Computed values

DFT-PBE run on hcp iron finished: lowest optical phonon at the zone centre (negative if imaginary) = 254.2 cm⁻¹
DFT-r2SCAN run on ZrAl2SrO6 (R32) finished: lattice constant a = 5.262 Å, lattice constant c = 12.78 Å, density = 5.343 g/cm³, mean distance to the nearest neighbour = 1.958 Å
PET-OMat-S (machine-learned potential) run on Zr3Si3N8 (R3) finished: formation energy = -1.2 eV/atom
DFT (LDA) run on SnCdLi2S4 (Pmn21) finished: hole mass (harmonic mean over directions) = 0.714 m_e
DFT-PBEsol run on rocksalt yttrium antimonide (remark: without LO-TO splitting) finished: highest zone-center phonon frequency = 170 cm-1
DFT-PBE run on HZO (Pc), uniaxial [100] strain of +0.5% finished: longest distance from Zr to its first shell of neighbours = 2.295 Å, mean transverse strain = -0.135 %
DFT-r2SCAN run on MoTiSi (P-62m) finished: theoretical band gap = 0.0 eV
EAM (force field) run on W3Ag (P2/m) (remark: without LO-TO splitting) finished: highest zone-center phonon frequency = 220 cm-1
PW91 run on Ba2HfTaO6 (P4/mmm) finished: theoretical band gap = 0.0 eV
DFT-PBEsol run on NiPtV (C2/c), (001) in-plane biaxial strain of +1.2% finished: density of states within about 0.2 eV of the Fermi level = 0.782 states/eV per atom, energy relative to the unstrained cell = 5.545 meV/atom, mean in-plane stress, positive in tension = 5.836 GPa
DFT (LDA) run on CdZnSn2O6 (R3) finished: elastic Debye temperature = 388.1 K
BLYP run on La2Sb (I4/mmm), (001) in-plane biaxial strain of +1% finished: density of states within about 0.2 eV of the Fermi level = 1.444 states/eV per atom
DFT-PBE run on MoHfN2 (P-3m1), (0001) in-plane biaxial strain of -3% finished: density of states within about 0.2 eV of the Fermi level = 0.237 states/eV per atom, energy relative to the unstrained cell = 37.02 meV/atom, mean in-plane stress, positive in tension = -18.69 GPa
WC run on ThGeSe (I4/mmm) (remark: doubtful) finished: density of states within about 0.2 eV of the Fermi level = 0.184 states/eV per atom
DFT-HSE06 run on Co3MnLi4O8 (R-3m), (0001) in-plane biaxial strain of -2% finished: largest spin moment on one atom = 1.920 μB
PBE0@PBE run on SnZn2GeO6 (R3) finished: theoretical smallest direct gap = 4.183 eV